Simulation summary

compound	method	remark	result	measured
F-43m AlP(110) on F-43m GaP(110)	r2SCAN+rVV10	-	valence band lineup (film measured from the substrate) -0.58 eV	the interface of AlP with GaP (zincblende): valence band offset 0.55 eV (GaP's edge is the higher)
tetragonal SnO2(110)/rhombohedral ScAlCO(01-12) interface	r2SCAN+rVV10 with HSE06 band edges	-	valence band lineup (film measured from the substrate) -2.96 eV; conduction band lineup (film measured from the substrate) -1.27 eV	-
rhombohedral RbTbSe2(10-14)/rhombohedral Al2O3(0001) interface	r2SCAN+rVV10 with HSE06 band edges	4f levels left out	valence band lineup (film measured from the substrate) 2.53 eV; conduction band lineup (film measured from the substrate) -3.13 eV	-
monoclinic Bi2Se3O10(100)/monoclinic ZnAs2(100) interface	r2SCAN+rVV10 with HSE06 band edges	-	valence band lineup (film measured from the substrate) -4.46 eV	-